Calculated properties

crystal & space group & functional & result \\
\hline
orthorhombic Ni6RuGa & Fmmm, orthorhombic & r2SCAN + spin-orbit coupling & magnetic anisotropy constant 0.18 MJ/m³; magnetic anisotropy energy 0.015 meV per magnetic atom; magnetic anisotropy field 0.78 T; magnetic hardness parameter 0.81; bound on the energy product 69 kJ/m³ \\
LiTl3Mn2Cl8 & P-3m1 & r2SCAN + spin-orbit coupling & magnetic anisotropy constant 0.0016 MJ/m³; magnetic anisotropy energy 0.0019 meV per magnetic atom \\
MoNi6Pd & P4/mmm & r2SCAN + spin-orbit coupling & magnetic anisotropy constant 0.25 MJ/m³; magnetic anisotropy energy 0.14 meV per magnetic atom \\
tetragonal ZrMnGe & P4/nmm, tetragonal & r2SCAN + spin-orbit coupling & magnetic anisotropy constant -0.26 MJ/m³; magnetic anisotropy energy -0.085 meV per magnetic atom \\
trigonal CaCrIrO6 & P-31c, trigonal & r2SCAN + spin-orbit coupling & magnetic anisotropy constant 10.7 MJ/m³; magnetic anisotropy energy 3.7 meV per magnetic atom \\
tetragonal BaFeSi3 & I4mm, tetragonal & r2SCAN + spin-orbit coupling & magnetic anisotropy constant 0.13 MJ/m³; magnetic anisotropy energy 0.078 meV per magnetic atom; magnetic anisotropy field 1.4 T; magnetic hardness parameter 1.73; bound on the energy product 11 kJ/m³ \\
orthorhombic ScCr2C2 & Fddd, orthorhombic & r2SCAN + spin-orbit coupling & magnetic anisotropy constant 0.0041 MJ/m³; magnetic anisotropy energy 0.0007 meV per magnetic atom \\
cubic Ba2ThTcO6 & Fm-3m, cubic & r2SCAN + spin-orbit coupling & magnetic anisotropy constant 0.016 MJ/m³; magnetic anisotropy energy 0.016 meV per magnetic atom \\
orthorhombic Ti3MnN & Cmcm, orthorhombic & r2SCAN + spin-orbit coupling & magnetic anisotropy constant 0.037 MJ/m³; magnetic anisotropy energy 0.016 meV per magnetic atom \\
tetragonal HfNi3Pt4 & I4/mmm, tetragonal & r2SCAN + spin-orbit coupling & magnetic anisotropy constant -3.49 MJ/m³; magnetic anisotropy energy -1.2 meV per magnetic atom \\
CrNi2Ir2 & Immm & r2SCAN + spin-orbit coupling & magnetic anisotropy constant 4.30 MJ/m³; magnetic anisotropy energy 1.7 meV per magnetic atom \\
monoclinic CaMnGe2O7 & C2, monoclinic & r2SCAN + spin-orbit coupling & magnetic anisotropy constant 0.016 MJ/m³; magnetic anisotropy energy 0.013 meV per magnetic atom \\
tetragonal CoPd5As & P4/mmm, tetragonal & r2SCAN + spin-orbit coupling & magnetic anisotropy constant 0.30 MJ/m³; magnetic anisotropy energy 0.20 meV per magnetic atom; magnetic anisotropy field 2.4 T; magnetic hardness parameter 1.93; bound on the energy product 20 kJ/m³ \\
tetragonal TaMn2FeC & P4/mmm, tetragonal & r2SCAN + spin-orbit coupling & magnetic anisotropy constant 1.39 MJ/m³; magnetic anisotropy energy 0.16 meV per magnetic atom \\
monoclinic FeAu3O6 & C2/m, monoclinic & r2SCAN + spin-orbit coupling & magnetic anisotropy constant 0.045 MJ/m³; magnetic anisotropy energy 0.036 meV per magnetic atom \\
orthorhombic Mn2Ir & Pnma, orthorhombic & r2SCAN + spin-orbit coupling & magnetic anisotropy constant 5.49 MJ/m³; magnetic anisotropy energy 0.73 meV per magnetic atom \\